Calculated properties

crystal  system  method  remark  result
the aqueous cleavage of the Ge-O bond of Ge(OH)3-OSiH3 (a cluster model of SiGe's oxide) by F⁻  1 further explicit water, etchant at 1 mol/L, associative path  DLPNO-CCSD(T)/CBS//B3LYP-D4 plus ωB97M-V/SMD solvation  this method missed its lab check; with so few waters the separated reactants lie too high, so the etchant seems too reactive  ΔG$_{RC}$ relative to isolated reactants (T = 25 °C) -11.8 kJ mol⁻¹; relative Gibbs energy of TS1 (Ge-F formation, 25 °C, separated reactants taken as zero) -2.1 kJ mol⁻¹; ΔG of the adduct intermediate with respect to the separate reactants at 25 °C -30.3 kJ mol⁻¹; Gibbs energy of the Ge–O cleavage transition state (TS2) at 25 °C measured from the reactants at infinite separation 22.1 kJ mol⁻¹; Gibbs free energy of the product complex relative to the separated reactants at 25 °C -14.9 kJ mol⁻¹
aqueous cleavage of the Si-N bond of Si(OSi(OH)3)(OH)2-NHSiH3 (a cluster model of nitride with silica on it) by H2PO4⁻  3 extra explicit H2O, [etchant] = 1 M, associative pathway  PBE0-D3(BJ)/SMD//B3LYP-D4  this method missed its lab check  ΔG$_{RC}$ relative to isolated reactants (T = 25 °C) -15.8 kJ mol⁻¹; relative Gibbs energy of TS1 (Si-O formation, 25 °C, separated reactants taken as zero) 31.4 kJ mol⁻¹; ΔG of the adduct intermediate with respect to the separate reactants at 25 °C -11.2 kJ mol⁻¹; Gibbs energy of the Si–N cleavage transition state (TS2) at 25 °C measured from the reactants at infinite separation -1.8 kJ mol⁻¹; Gibbs free energy of the product complex relative to the separated reactants at 25 °C -51.4 kJ mol⁻¹